First-principles data

crystal; symmetry; theory; remark; result
orthorhombic BaPrAlO4; P212121; DFT-HSE06; 4f levels left out; calculated direct gap Eg^dir 5.91 eV
rhombohedral Y2Cu2O3HSeS; R-3m; r²SCAN+D4; -; magnetic moment 0.00 Bohr magnetons per atom
Nb2CP MAX phase; -; DFT-r2SCAN; -; V/N 13.7 A^3/atom
orthorhombic MgS2O3; Pnma; DFT-r2SCAN; -; magnetic moment 0.00 Bohr magnetons per atom